DFT results

RbMnBi (space group P4/nmm)
functional: DFT (r2SCAN)
remark: not the ground state
mean atomic volume: 35 A^3/atom